Relaxed structures from a DFT study of these cases:
- C on O's site with added F near the interface of amorphous HfO2 on amorphous InGaZnO4
- C on O's site near the interface of amorphous HfO2 on amorphous InGaZnO4

They can include metastable forms and reference structures, such as a clean host or a free molecule. Learned potentials proposed many of the starting structures, and made any amorphous part.

A periodic cell (CGa20Hf40In20O159Zn20, charge +3, net moment 1 μB), relaxed in r2SCAN:
260
Lattice="11 0 0 0 11 0 0 0 26.3517" pbc="T T T"
O 7.814 1.013 0.07
O 6.018 8.37 0.119
In 1.71 9.289 0.24
O 5.154 0.064 0.459
O 4.362 5.692 0.469
Ga 0.849 4.333 0.733
O 3.419 8.249 0.704
In 9.469 2.175 0.885
O 10.338 5.575 0.915
Zn 5.223 1.991 1.015
O 0.219 7.941 1.127
Zn 7.002 7.568 1.634
O 7.6 9.753 1.552
O 7.185 5.473 1.716
In 4.827 9.565 1.834
In 1.879 1.049 1.895
In 9.696 9.583 1.863
O 0.75 10.288 1.852
O 0.764 2.857 2.003
O 1.831 5.372 1.997
Zn 7.263 0.587 2.07
O 3.653 2.165 2.191
In 3.636 6.603 2.248
Ga 8.986 5.532 2.308
O 8.817 7.486 2.321
O 6.614 2.423 2.369
Ga 0.663 6.784 2.499
O 9.263 0.837 2.604
O 9.218 3.672 2.67
Zn 6.156 4.221 2.808
O 5.367 7.76 2.798
O 3.21 10.464 2.839
Zn 2.922 3.771 2.902
O 1.992 7.83 3.181
O 5.853 10.871 3.402
O 4.506 4.872 3.457
Ga 1.624 9.633 3.57
Zn 4.25 0.967 3.698
O 10.47 5.954 3.674
Zn 8.123 2.487 3.836
In 0.12 3.874 3.784
O 10.373 9.334 3.943
O 1.252 0.668 4.066
O 7.729 6.034 4.528
In 9.173 7.656 4.539
In 10.227 0.437 4.554
O 2.003 4.029 4.617
In 5.851 7.22 4.744
Ga 6.884 10.426 4.824
O 3.737 6.836 4.952
O 7.338 8.702 5.02
O 6.822 3.303 5.076
O 8.21 0.745 5.188
O 10.241 2.663 5.195
O 3.785 1.817 5.367
O 2.118 9.493 5.433
In 3.711 4.809 5.516
Ga 7.327 4.858 5.884
In 2.068 0.714 6.033
Zn 5.472 2.226 6.051
Ga 3.055 8.056 6.085
O 6.038 0.18 6.306
O 5.706 5.651 6.331
O 9.964 7.614 6.511
O 0.034 10.81 6.463
O 4.808 8.53 6.696
Zn 0.465 8.873 6.699
Ga 10.706 3.137 6.904
Ga 7.794 1.085 7.03
O 0.142 4.843 7.407
O 8.42 4.957 7.379
O 1.89 7.52 7.393
Ga 4.932 10.215 7.398
O 1.067 2.008 7.58
O 3.374 4.527 7.564
Ga 9.829 6.169 7.587
O 6.514 2.322 7.723
O 9.255 2.256 7.747
Zn 5.666 7.051 7.682
O 3.236 10.873 7.666
Zn 1.821 5.68 7.97
O 8.53 10.703 8.007
In 10.471 0.48 8.364
O 7.327 7.3 8.638
In 7.935 3.554 8.912
O 0.683 9.644 8.858
O 5.873 10.425 8.967
Zn 2.169 2.481 9.051
In 7.741 9.215 9.121
Ga 4.351 4.66 9.188
Ga 2.432 10.178 9.187
O 4.647 6.562 9.269
O 10.342 6.711 9.349
Zn 5.606 1.572 9.375
O 4.006 2.858 9.635
O 6.24 4.59 9.944
O 3.658 9.021 9.908
O 2.478 5.552 9.962
Ga 10.985 8.376 10.019
O 2.303 0.71 10.177
O 10.159 0.945 10.35
O 7.272 2.088 10.298
Ga 3.226 7.261 10.428
In 6.474 6.65 10.512
O 9.373 9.145 10.539
O 9.129 4.043 10.684
Ga 5.118 9.945 10.7
O 1.114 3.011 10.754
Ga 9.795 5.741 10.843
O 6.591 8.813 11.018
O 5.145 0.737 11.135
O 1.424 7.873 11.09
In 8.391 0.721 11.317
Zn 0.81 0.991 11.296
Ga 1.76 4.586 11.396
In 3.578 1.987 11.629
O 8.345 6.544 11.632
Zn 7.067 3.476 11.712
O 4.582 6.962 11.908
O 0.211 5.479 12.023
O 3.456 4.153 12.104
In 10.166 3.157 12.421
In 8.517 8.602 12.443
O 2.195 9.962 12.446
O 4.398 9.693 12.545
O 8.276 2.234 12.858
Ga 4.5 5.403 12.87
O 6.256 4.654 13.031
Ga 1.286 8.274 12.974
O 7.985 10.59 12.968
O 0.095 1.165 13.067
C 3.302 10.096 13.077
O 10.543 8.773 13.234
Zn 5.548 8.21 13.396
O 1.169 3.599 13.462
Zn 7.926 5.85 13.637
O 2.02 6.711 13.662
O 7.288 7.656 13.8
O 9.52 4.609 13.912
Zn 10.508 10.501 14.038
Hf 0.611 5.366 14.242
Hf 1.524 1.857 14.502
Hf 7.657 0.953 14.576
O 5.911 2.244 14.736
O 4.381 5.598 14.725
Zn 3.322 10.15 14.973
O 4.62 8.479 15.061
O 1.883 8.73 15.126
Hf 5.777 4.192 15.199
O 9.23 10.989 15.381
O 0.875 0.161 15.576
O 3.009 2.384 15.716
O 0.263 2.758 15.699
O 7.373 5.242 15.704
Hf 3.174 7.108 15.722
O 6.354 10.912 15.74
O 8.603 2.386 15.77
O 10.401 5.958 15.769
O 1.857 5.319 15.957
Hf 9.238 4.26 16.079
Hf 4.898 1.445 16.451
O 3.936 10.703 16.602
Hf 10.204 1.229 16.738
Hf 5.621 9.237 16.83
Hf 0.941 9.458 16.911
O 5.21 3.618 16.956
O 7.246 8.05 17.056
O 10.491 8.037 17.254
Hf 1.884 3.336 17.365
O 4.476 7.519 17.373
O 2.018 7.633 17.356
Hf 0.482 6.225 17.521
O 10.841 4.144 17.564
O 10.322 10.495 17.827
O 8.416 4.643 17.884
Hf 7.012 6.066 17.942
O 5.843 1.339 18.137
O 0.97 1.744 18.166
Hf 8.849 8.754 18.239
O 2.098 10.086 18.342
O 9.277 1.9 18.376
O 3.369 2.358 18.383
O 2.012 5.061 18.617
O 7.824 10.414 18.669
O 5.127 9.659 18.771
Hf 5.191 3.174 19.134
O 5.782 5.153 19.082
Hf 3.369 8.416 19.073
O 8.107 7.103 19.23
Hf 9.803 3.708 19.339
O 10.515 5.967 19.348
Hf 2.484 0.779 19.6
Hf 9.513 0.346 19.74
O 1.519 7.729 19.84
Hf 6.201 0.143 19.897
O 9.852 9.012 20.012
O 6.773 2.475 20.214
O 4.47 1.207 20.383
Hf 1.315 5.71 20.443
O 8.532 4.682 20.493
O 0.455 0.175 20.558
O 4.133 7.415 20.62
O 2.929 9.899 20.616
O 0.385 3.921 20.693
O 9.625 2.148 20.822
O 4.236 3.865 20.808
Hf 9.181 6.553 20.989
O 7.994 0.155 21.052
Hf 0.666 9.12 21.119
O 2.209 1.976 21.27
O 5.915 9.817 21.55
Hf 7.448 3.5 21.785
Hf 4.486 5.697 21.781
O 0.036 6.94 21.803
Hf 0.338 2.143 21.891
O 7.884 7.762 21.891
O 2.398 5.842 22.1
O 6.417 5.225 22.159
Hf 4.044 2.294 22.305
Hf 4.071 9.216 22.307
Hf 7.846 9.709 22.473
O 1.994 8.644 22.622
O 10.049 9.517 22.587
O 3.957 0.189 22.841
O 6.046 2.407 22.896
O 8.835 5.503 22.858
O 4.982 7.356 23.13
O 8.586 2.837 23.336
O 4.047 4.253 23.269
O 0.585 0.745 23.456
O 0.315 3.329 23.52
Hf 1.426 6.941 23.54
Hf 7.168 6.668 23.561
O 8.471 0.004 24.067
O 7.192 8.671 24.15
O 3.169 2.062 24.257
Hf 9.625 4.339 24.388
Hf 10.358 10.374 24.423
O 6.075 0.241 24.542
O 3.876 9.25 24.539
Hf 7.175 1.98 24.641
O 10.989 5.971 24.625
O 2.876 6.337 24.761
Hf 4.074 0.231 24.883
O 5.816 5.766 24.87
O 0.554 8.57 24.915
Hf 1.155 2.029 25.01
Hf 3.977 4.321 25.246
O 8.412 6.286 25.269
Hf 4.525 7.401 25.359
O 5.49 2.956 25.696
O 8.19 3.558 25.708
Hf 7.229 9.988 25.803
O 10.736 0.781 25.923
O 10.716 3.324 25.943
Hf 10.089 7.225 25.928
O 9.258 9.199 25.945
O 2.229 3.65 26.027
O 2.337 0.371 26.122
Zn 6.943 4.964 26.239

A periodic cell (CGa20Hf40In20O159Zn20, charge +3, net moment 1 μB), relaxed in r2SCAN:
260
Lattice="11 0 0 0 11 0 0 0 26.3517" pbc="T T T"
O 7.924 1.051 0.063
O 6.073 8.393 0.097
In 1.754 9.316 0.226
O 5.239 0.086 0.432
O 4.407 5.675 0.434
Ga 0.852 4.359 0.683
O 3.453 8.25 0.671
O 10.31 5.552 0.753
In 9.587 2.125 0.92
Zn 5.271 2.02 1.011
O 0.23 7.91 1.155
O 7.634 9.769 1.53
Zn 6.98 7.502 1.595
O 7.153 5.419 1.753
In 4.889 9.579 1.793
In 1.897 1.046 1.855
O 0.753 2.84 1.933
In 9.707 9.524 1.889
O 0.789 10.249 1.857
O 1.805 5.393 1.962
Zn 7.322 0.6 2.083
O 3.659 2.192 2.145
Ga 9.007 5.497 2.132
In 3.667 6.561 2.172
O 6.633 2.394 2.411
O 8.751 7.415 2.36
O 9.328 0.779 2.607
O 9.22 3.654 2.587
Ga 0.7 6.815 2.572
O 3.259 10.52 2.715
Zn 2.913 3.792 2.838
O 5.338 7.755 2.776
Zn 6.199 4.173 2.988
O 2.09 7.786 3.244
O 5.842 10.875 3.375
O 4.483 4.845 3.47
Ga 1.771 9.643 3.521
O 10.437 5.925 3.619
Zn 4.286 1.033 3.66
In 0.083 3.841 3.718
Zn 8.211 2.487 3.913
O 10.343 9.215 3.936
O 1.266 0.64 4.038
In 10.243 0.316 4.535
O 1.941 4.02 4.53
In 9.114 7.553 4.575
In 5.821 7.313 4.734
Ga 6.861 10.43 4.799
O 7.484 6.052 4.93
O 7.343 8.719 4.917
O 10.135 2.651 5.096
O 6.8 3.304 5.051
O 8.208 0.699 5.166
O 3.898 6.655 5.194
O 3.8 1.933 5.348
O 2.48 9.576 5.267
In 3.642 4.583 5.54
In 2.131 0.626 5.99
Ga 3.082 8.047 6.03
Zn 5.519 2.148 6.083
Ga 7.19 4.713 6.161
O 5.968 0.115 6.288
O 0.115 10.599 6.374
O 9.851 7.467 6.561
O 4.855 8.476 6.705
Ga 10.64 3.119 6.816
Zn 0.327 8.706 6.834
Ga 7.781 0.966 7.024
O 5.522 5.031 6.961
O 1.833 7.513 7.224
O 1.028 1.953 7.348
O 0.038 4.801 7.462
Ga 4.895 10.16 7.454
O 9.244 2.144 7.606
O 3.073 4.385 7.584
O 8.361 4.804 7.578
O 6.56 2.212 7.748
Ga 9.678 6.099 7.74
Zn 5.617 6.977 7.652
O 3.166 10.729 7.682
O 8.494 10.496 7.862
Zn 1.706 5.745 7.972
In 10.456 0.338 8.193
Zn 2.268 2.784 8.543
O 7.246 7.288 8.627
Ga 4.748 4.472 8.705
O 0.543 9.476 8.844
O 5.763 10.389 9.046
In 8.078 3.261 9.073
O 4.572 6.346 9.19
In 7.571 9.231 9.194
Ga 2.298 10.093 9.228
Zn 5.594 1.355 9.416
O 4.133 2.782 9.354
O 10.131 6.708 9.51
O 6.332 4.446 9.92
O 2.031 5.963 9.941
O 1.98 0.689 10.004
O 9.873 1.064 9.976
O 3.56 8.975 10
Ga 10.766 8.419 10.183
O 1.347 3.121 10.343
O 7.209 1.848 10.392
Ga 3.305 7.189 10.38
In 6.403 6.532 10.469
O 9.164 9.273 10.674
O 9.16 3.864 10.838
Zn 0.435 1.458 10.913
Ga 9.638 5.624 10.974
O 6.441 8.709 11.038
Ga 4.913 9.866 11.099
O 4.823 0.71 11.22
In 3.237 2.032 11.177
Ga 1.59 4.714 11.184
O 1.169 8.235 11.321
In 8.513 0.583 11.43
Zn 6.658 3.214 11.691
O 8.169 6.457 11.694
O 4.511 6.714 11.807
O 0.107 5.337 12.097
O 3.06 4.039 12.158
In 8.25 8.531 12.542
O 1.861 10.604 12.543
O 10.373 1.103 12.607
Ga 4.311 5.186 12.794
O 4.28 9.37 12.78
C 2.036 0.713 12.892
In 9.7 3.074 12.865
O 7.79 2.176 13.002
O 7.711 10.55 13.036
O 5.937 4.369 13.051
Ga 0.994 8.369 13.129
O 10.222 8.777 13.414
Zn 5.375 8.017 13.455
Zn 7.473 5.677 13.628
O 1.737 6.698 13.658
O 9.278 4.782 13.929
O 7.081 7.533 13.908
O 0.701 3.351 13.955
Zn 10.159 10.607 13.968
Hf 0.364 5.307 14.258
Zn 3.701 9.955 14.456
Hf 7.352 0.954 14.604
O 4.186 5.667 14.601
O 1.85 8.893 14.808
Hf 1.876 1.891 14.907
O 5.804 2.214 15.339
O 0.486 0.142 15.36
Hf 2.895 7.121 15.367
O 4.559 8.351 15.409
O 8.84 10.973 15.449
O 3.232 0.458 15.45
Hf 5.224 4.127 15.528
O 7.022 5.054 15.547
O 8.78 2.533 15.575
O 6.001 10.717 15.668
O 3.247 3.108 15.802
O 10.225 6.01 15.812
O 1.708 5.475 15.936
Hf 8.856 4.489 16.119
O 0.787 2.249 16.478
Hf 10.003 1.223 16.571
Hf 0.986 9.628 16.746
Hf 4.751 1.038 16.762
Hf 5.974 9.025 16.892
O 7.507 7.733 16.954
O 2.216 7.827 17.174
O 10.611 8.17 17.187
O 10.827 4.265 17.508
O 5.266 4.426 17.462
Hf 0.485 6.33 17.461
Hf 1.929 3.459 17.652
O 10.29 10.591 17.783
O 8.18 4.702 17.945
O 5.055 7.574 18.014
O 6.093 1.609 18.12
O 4.736 10.262 18.072
O 3.523 2.174 18.215
Hf 6.666 6.12 18.219
Hf 8.88 8.66 18.243
O 2.084 10.399 18.16
O 9.364 1.939 18.344
O 7.385 10.023 18.352
O 2.049 5.264 18.623
Hf 3.42 8.593 18.999
O 1.111 2.335 19.083
Hf 5.274 3.265 19.261
Hf 9.944 3.736 19.296
O 10.532 6.115 19.297
O 8.046 7.163 19.353
Hf 9.845 0.423 19.705
Hf 2.591 0.893 19.714
O 1.584 7.884 19.72
Hf 6.371 0.345 19.789
O 5.791 5.329 19.798
O 9.919 9.149 19.942
O 6.857 2.538 20.311
O 4.606 1.323 20.364
O 8.623 4.677 20.449
Hf 1.359 5.885 20.443
O 3.108 10.003 20.499
O 0.631 0.167 20.608
O 4.19 7.645 20.626
O 8.166 0.117 20.758
O 9.787 2.186 20.799
O 4.103 3.844 20.795
O 0.359 4.195 20.846
Hf 9.225 6.532 20.974
Hf 0.692 9.149 21.127
O 6.029 9.941 21.395
O 2.343 1.966 21.47
Hf 4.652 5.76 21.608
O 0.104 7.073 21.761
Hf 0.465 2.348 21.904
Hf 7.609 3.613 21.86
O 8.012 7.811 21.923
O 2.536 5.986 22.025
Hf 4.197 9.237 22.226
O 6.498 5.247 22.291
Hf 4.173 2.364 22.358
Hf 7.925 9.77 22.381
O 10.108 9.59 22.55
O 2.098 8.736 22.559
O 4.08 0.23 22.825
O 8.899 5.479 22.818
O 6.199 2.482 22.937
O 5.088 7.405 23.06
O 4.153 4.32 23.211
O 8.776 2.863 23.344
O 0.597 0.856 23.444
Hf 1.55 7.017 23.503
O 0.474 3.449 23.559
Hf 7.238 6.733 23.582
O 8.532 0.101 23.987
O 7.226 8.796 24.083
O 3.311 2.137 24.315
Hf 9.696 4.427 24.432
Hf 10.405 10.457 24.394
O 3.97 9.263 24.493
O 6.152 0.329 24.554
Hf 7.327 2.023 24.628
O 0.092 6.051 24.557
O 2.949 6.359 24.729
Hf 4.157 0.238 24.859
O 5.896 5.859 24.894
O 0.639 8.639 24.88
Hf 1.23 2.057 25.001
Hf 3.994 4.337 25.179
O 8.52 6.399 25.19
Hf 4.588 7.432 25.317
O 8.203 3.669 25.651
O 5.573 3.078 25.754
Hf 7.277 10.036 25.784
O 10.845 0.77 25.938
O 10.738 3.286 25.911
Hf 10.175 7.297 25.856
O 9.316 9.254 25.903
O 2.246 3.711 25.996
O 2.409 0.377 26.087
Zn 6.748 4.803 26.315

A periodic cell (CGa20Hf40In20O159Zn20, charge +3, net moment 1 μB), relaxed in r2SCAN:
260
Lattice="11 0 0 0 11 0 0 0 26.3517" pbc="T T T"
O 7.908 1.042 0.07
O 6.063 8.377 0.093
In 1.728 9.298 0.245
O 4.357 5.694 0.443
O 5.199 0.061 0.468
Ga 0.856 4.312 0.71
O 3.447 8.261 0.678
O 10.345 5.544 0.822
In 9.599 2.085 0.936
Zn 5.251 1.992 1.015
O 0.216 7.914 1.127
O 7.63 9.748 1.529
Zn 6.988 7.491 1.591
O 7.187 5.408 1.671
In 4.86 9.553 1.843
In 1.904 1.018 1.912
In 9.699 9.509 1.881
O 0.759 10.258 1.857
O 0.726 2.8 1.96
O 1.825 5.337 1.991
Zn 7.297 0.57 2.101
O 3.661 2.153 2.197
Ga 9.007 5.476 2.202
In 3.638 6.584 2.213
O 8.778 7.415 2.332
O 6.6 2.377 2.442
Ga 0.669 6.761 2.509
O 9.292 0.762 2.618
O 9.209 3.621 2.636
Zn 6.179 4.195 2.83
O 5.367 7.715 2.781
O 3.221 10.447 2.839
Zn 2.955 3.769 2.898
O 2.015 7.8 3.159
O 5.856 10.824 3.408
O 4.53 4.86 3.474
O 10.456 5.896 3.626
Ga 1.643 9.604 3.571
Zn 4.277 0.955 3.711
In 0.103 3.817 3.769
Zn 8.124 2.479 3.909
O 10.341 9.232 3.941
O 1.219 0.619 4.071
In 10.183 0.342 4.557
O 1.987 3.996 4.587
O 7.66 5.935 4.64
In 9.12 7.556 4.557
In 5.818 7.105 4.733
Ga 6.824 10.341 4.869
O 3.724 6.769 4.982
O 7.278 8.611 5.009
O 8.154 0.666 5.19
O 10.176 2.634 5.175
O 6.82 3.212 5.19
O 3.745 1.78 5.382
O 2.111 9.443 5.422
In 3.664 4.739 5.552
In 2.034 0.633 6.039
Ga 7.264 4.772 6.024
Zn 5.415 2.163 6.126
Ga 3.021 8.005 6.09
O 5.941 0.105 6.333
O 5.603 5.515 6.426
O 10.998 10.685 6.421
O 9.908 7.474 6.533
O 4.734 8.509 6.734
Zn 0.401 8.739 6.745
Ga 10.63 3.078 6.907
Ga 7.692 1.021 7.031
O 1.846 7.405 7.356
O 1.002 1.938 7.528
O 0.053 4.762 7.518
Ga 4.827 10.178 7.486
O 3.249 4.331 7.613
O 8.316 4.889 7.552
O 9.166 2.179 7.693
Ga 9.735 6.101 7.703
Zn 5.554 7.023 7.681
O 3.106 10.8 7.736
O 6.432 2.234 7.819
O 8.399 10.559 7.904
Zn 1.759 5.606 8.039
In 10.354 0.328 8.263
O 7.169 7.332 8.674
O 0.528 9.473 8.812
Zn 2.163 2.459 8.93
In 7.95 3.362 9.052
Ga 4.445 4.489 9.071
O 5.695 10.4 9.086
O 4.488 6.386 9.206
In 7.535 9.262 9.21
Ga 2.261 10.055 9.244
Zn 5.536 1.381 9.493
O 10.153 6.677 9.488
O 3.966 2.772 9.707
O 3.561 8.927 9.922
O 6.181 4.475 9.973
O 9.939 0.92 10.124
O 2.191 5.647 10.069
Ga 10.789 8.374 10.135
O 2.016 0.573 10.219
O 7.168 1.935 10.409
In 6.297 6.588 10.473
Ga 3.109 7.21 10.462
O 9.179 9.18 10.638
O 1.295 2.95 10.729
O 9.038 3.898 10.887
Ga 9.573 5.64 10.955
Ga 4.856 9.815 11.049
O 6.42 8.742 11.087
Zn 0.437 1.203 11.233
O 1.287 8.239 11.226
O 4.939 0.629 11.31
Ga 1.523 4.599 11.419
In 8.433 0.716 11.498
In 3.248 1.763 11.533
Zn 6.643 3.328 11.734
O 8.08 6.465 11.663
O 4.432 6.719 11.797
O 0.065 5.555 12.06
In 8.242 8.511 12.448
O 2.882 4.101 12.717
O 4.067 9.318 12.701
O 10.189 1.164 12.769
Ga 4.257 5.287 12.888
O 7.661 2.218 13.043
In 9.595 3.143 13.024
O 5.911 4.489 13.139
Ga 1.103 8.643 13.069
O 1.412 10.666 13.058
O 7.849 10.553 13.159
Zn 5.311 8.127 13.441
O 10.251 8.62 13.379
O 1.774 6.933 13.649
Zn 7.458 5.84 13.651
O 0.56 3.67 13.89
O 9.201 4.968 13.928
O 7.029 7.682 13.893
C 1.185 0.481 14.023
Zn 9.771 10.378 14.009
Hf 0.265 5.642 14.188
Zn 3.674 10.172 14.334
Hf 2.215 2.543 14.418
Hf 7.432 1.049 14.723
O 4.31 5.922 14.653
O 1.937 9.005 14.951
O 0.475 0.012 15.058
O 3.405 0.859 15.068
O 6.03 2.477 15.341
O 8.947 2.654 15.433
Hf 2.918 7.238 15.392
O 4.53 8.597 15.387
Hf 5.4 4.388 15.503
O 8.941 0.127 15.619
O 7.119 5.359 15.682
O 3.534 3.324 15.787
O 1.675 5.571 15.83
O 5.984 10.924 15.766
O 10.198 6.169 15.858
O 1.086 2.284 16.063
Hf 8.952 4.58 16.138
Hf 10.25 1.437 16.538
Hf 4.737 1.481 16.54
Hf 1.115 9.628 16.791
Hf 5.877 9.084 16.856
O 7.454 7.928 16.985
O 2.223 7.797 17.228
O 10.683 8.245 17.258
O 10.805 4.179 17.357
Hf 1.929 3.441 17.541
O 5.393 4.395 17.47
Hf 0.533 6.364 17.463
O 10.683 10.812 17.684
O 4.976 7.437 17.812
O 8.233 4.711 17.952
O 2.452 10.392 18.015
O 5.976 1.528 18.1
O 9.329 1.973 18.213
O 3.52 2.25 18.161
Hf 6.649 6.116 18.189
Hf 8.916 8.646 18.257
O 5.133 9.932 18.54
O 7.918 10.346 18.497
O 2.023 5.223 18.564
O 1.079 2.25 18.839
Hf 3.503 8.522 19.032
Hf 9.92 3.736 19.243
O 10.525 6.042 19.241
Hf 5.269 3.245 19.26
O 8.05 7.163 19.325
Hf 9.697 0.39 19.576
Hf 2.58 0.873 19.667
O 1.6 7.842 19.709
Hf 6.342 0.265 19.794
O 5.791 5.342 19.781
O 9.989 9.153 19.898
O 4.559 1.299 20.343
O 6.847 2.525 20.265
Hf 1.348 5.833 20.43
O 0.577 0.183 20.507
O 8.631 4.654 20.453
O 2.989 9.972 20.518
O 4.234 7.617 20.633
O 9.77 2.16 20.667
O 4.114 3.832 20.799
O 0.382 4.108 20.773
O 8.143 0.151 20.881
Hf 9.215 6.513 20.975
Hf 0.739 9.183 21.086
O 2.293 1.978 21.394
O 6.009 9.912 21.437
Hf 4.649 5.731 21.63
O 0.1 7.015 21.718
Hf 7.58 3.576 21.83
Hf 0.401 2.246 21.865
O 8.002 7.786 21.91
O 2.53 5.961 22.002
O 6.492 5.215 22.296
Hf 4.177 9.228 22.261
Hf 4.135 2.337 22.354
Hf 7.925 9.756 22.388
O 10.12 9.556 22.536
O 2.087 8.7 22.566
O 4.052 0.215 22.828
O 8.893 5.468 22.813
O 6.176 2.443 22.918
O 5.078 7.388 23.071
O 4.135 4.29 23.222
O 8.793 2.795 23.252
O 0.608 0.8 23.422
O 0.448 3.384 23.521
Hf 1.524 6.989 23.491
Hf 7.223 6.718 23.588
O 8.527 0.076 24
O 7.23 8.764 24.091
O 3.279 2.1 24.301
Hf 9.715 4.362 24.363
Hf 10.409 10.401 24.384
O 0.066 6.009 24.547
O 3.959 9.252 24.49
O 6.133 0.296 24.575
Hf 7.35 1.954 24.583
O 2.927 6.35 24.712
Hf 4.138 0.222 24.881
O 5.864 5.837 24.892
O 0.627 8.6 24.876
Hf 1.217 2.027 24.992
Hf 3.992 4.33 25.201
O 8.487 6.364 25.208
Hf 4.566 7.415 25.341
O 8.2 3.621 25.545
O 5.55 3.065 25.773
Hf 7.273 10 25.796
O 10.826 0.745 25.908
O 10.728 3.273 25.914
Hf 10.152 7.248 25.86
O 9.306 9.219 25.894
O 2.239 3.674 25.999
O 2.397 0.363 26.111
Zn 6.815 4.79 26.237
